Calculated properties

Crystal  Symmetry  System  Method  Remark  Result
Re  P63/mmc  freestanding (10-11) thin film (t = 0.42 nm), 4 atomic layers, both faces Re-terminated and cut 0.35 Å above the next layer, 300 K, current along [1-210]  RPBE on rescaled r2SCAN geometries  not checked against measurements  ballistic conductance per unit width 7.27 G₀/nm; ballistic conductance per unit area 1.33 ×10¹⁵ S/m²; bulk-normalized ballistic conductance per area 1.20; bulk-normalized conductivity (CRTA, same τ as bulk) 0.828
dissociation step H2(a) → 2 H(a) over Rh(211) with a Cp ligand density of 2.2 nm⁻²  -  1.78 nm² cell  RPBE//rev-vdW-DF2  the layer rearranges into a higher form than its reference, and a lower one may exist; it may split as it lands  activation barrier relative to the adsorbed reactant 0.88 eV
amorphous oxide of Ga and Zn in the atomic ratio 1:1  -  Zn atom (bonded to 4 O and 1 H; to 4 O without the defect; 2.21 Å from the defect) at an O vacancy holding one H (charge +1; as H on metal; the missing O was bonded to 2 Ga and 1 Zn; nearest metals Ga at 1.8 Å, Ga at 1.9 Å, Zn at 2.6 Å, Zn at 2.9 Å and Ga at 3.3 Å)  r²SCAN  such values missed their lab check; a learned potential made the glass  nuclear quadrupole coupling constant C_Q of ⁶⁷Zn 17.6 MHz; quadrupolar asymmetry parameter ηQ 0.78
cuprite Cu2O  -  nitrogen–hydrogen defect pair (N_O–H_i), charge 0, Cs symmetry, local vibrational mode: the 2nd highest of 5, a bend or wag of H across its bond to N  r²SCAN  the structure may be metastable in r2SCAN  mode kinetic energy fraction on the defect H 0.95; mode kinetic energy fraction on the defect N 0.03; angle of the mode eigenvector to a ⟨110⟩ axis at the defect's hydrogen atom 1 deg
protonolysis reaction MoH3Cl(g) + H2(g) → MoH4(g) + HCl(g)  -  -  r2SCAN-D4//ωB97X-D3(BJ)  the same calculation in ωB97M-V missed its lab check on transition metals' reaction enthalpies  ΔHr(T = 298 K) 153.8 kJ mol⁻¹
the gas-phase dissociation GeMe2(CF3) → GeMe2 + CF3  -  -  CCSD(T)//ωB97X-D3(BJ)  not checked against measurements; a structure keeps a stray imaginary mode  ΔE_diss(0 K) 2.15 eV
Ga on Hf's site near the interface of amorphous HfO2 on amorphous In3GaZn2O8  -  1.9 Å into the amorphous HfO2 from interface 1, at a site bonded to 8 O  TASK  one site in one model; includes a wider rearrangement of the stack; involves a charge at which the stack's own anions bond to each other; not converged with the cell's size; the same calculation in HSE06 missed its lab check  effective U for charge state 0 -0.56 eV
isolated Mn adatom on Ru(0001) under 1.5% biaxial tensile strain  -  -  r2SCAN+rVV10  -  nearest Ru neighbor distance at the minimum-energy binding site 2.54 angstrom; height above the topmost atom of the clean surface at the most stable adsorption site 1.93 angstrom; q_Bader at the most stable adsorption site 0.58 e; unsigned Hirshfeld spin moment of the adatom in its ground-state adsorption site 4.41 Bohr magnetons; E_hcp − E_fcc -0.156 eV
H transfer from adsorbed CHOH to the Si/Ti-terminated C54-TiSi2(131) surface (unit cell with a < b < c) to give COH* and H*  -  -  optB88-vdW//rev-vdW-DF2  not checked against measurements  ΔE of reaction with adsorbates at infinite separation 0.33 eV
Ge–O bond cleavage in the germanium silicate cluster model GeF3–OSi(OH)3 by aqueous H2O2 with the reagent's O–O bond left intact  -  3 further explicit waters, etchant at 1 mol/L, associative path  ωB97M-V/SMD//B3LYP-D4  this method missed its lab check  E_elec(RC) rel. to isolated reactants -48.6 kJ mol⁻¹; electronic energy change from the separated reactants to the first intermediate (adduct) -101.0 kJ mol⁻¹; second-transition-state electronic energy ΔE measured from the isolated reactants (Ge–O bond making) -79.9 kJ mol⁻¹; Eel(INT2, adduct) − Eel(separated reactants) -108.5 kJ mol⁻¹; TS3 electronic energy relative to the sum of the isolated reactant energies (2-fold H transfer) -77.1 kJ mol⁻¹; IM3 adduct electronic energy (vs. free reactants) -96.2 kJ mol⁻¹
solid Eu(diglyme)(hfac)3  -  molecular crystal, space group P21/c, 4 formula units per primitive cell, an ordered model of a disordered crystal  r2SCAN+rVV10//rev-vdW-DF2  the same calculation in rev-vdW-DF2 missed its lab check on differences between like compounds  ΔE_sub (static, no vibrations) 184.4 kJ mol⁻¹; sublimation enthalpy at 298 K from the static energy with a −2RT correction 179.4 kJ mol⁻¹
the reaction Ir(Me-amd)(CO)2* → Ir(CO)2* + Me-amd* on Ir(111) precovered with 5.6 CO per nm²  -  1.61 nm² cell, Me-amd: N,N'-dimethylacetamidinate  harmonic transition-state theory on rev-vdW-DF2  this method missed its lab check on clean surfaces' barriers; a lower path may have been missed; DFT didn't follow the whole path; may be too fast, as any rise to the separated fragments isn't counted  log10(kf/s⁻¹) at 200 °C 3.0; log10(kf/s⁻¹) at 300 °C 4.6; log10(kf/s⁻¹) at 400 °C 5.6; log10(sr) at 300 °C, with sr the reactive sticking coefficient without blocking by the layer 0.0
N-decorated V_O near the interface between amorphous SiO2 and the (-201) face of β-Ga2O3  -  1.0 Å into the β-Ga2O3 from interface 1  HSE  one site in one model; the defect moves or rebonds away from this site; this method missed its lab check  isotropic O-17 hyperfine coupling constant of the atom with the largest spin density, charge state +3 -36.5 MHz
diamond-cubic Ge  -  carbon–sulfur defect pair (CGe–SGe), at the measured lattice, charge +1, spin 1/2, about C3v symmetry, nucleus: Ge with 4 Ge at 2.44 to 2.46 Å, 3.52 Å from the atom with the most spin, mean of 3 alike  HSE  the isotropic part lacks core polarization  ⁷³Ge Fermi contact hyperfine interaction -13.7 MHz; ⁷³Ge dipolar hyperfine constant T (A∥ = a_iso + 2T) -2.37 MHz
amorphous indium gallium zinc oxide with an atomic ratio of In:Ga:Zn = 1:1:2  -  O atom (of those within 4 Å) whose 1s level changes most at an O vacancy holding one H (charge -1; with two electrons trapped on metals)  LAK ΔSCF on r2SCAN geometries  not checked against measurements; a learned potential made the glass; most sites may ionize in a larger cell; some sites include a lasting rearrangement of the glass; most sites are probably less stable than at charge +1  1σ width of the O 1s core-level shift (CLS) distribution for 29 sites 0.61 eV
baddeleyite-type HfO2  -  lanthanum–nitrogen defect pair (LaHf–NO), charge -1, spin 1/2, on the O site with 4 Hf at a mean 2.20 Å, about C1 symmetry, nucleus: Hf with 6 O at 2.04 to 2.32 Å and 1 N at 2.17 Å, 2.17 Å from the atom with the most spin  DD-PBE0 on HSE06 geometries  this charge is never the stable one; the isotropic part lacks core polarization  A_iso(¹⁷⁷Hf) -19.3 MHz; ¹⁷⁷Hf anisotropic hyperfine parameter b (A∥ = a + 2b) -0.89 MHz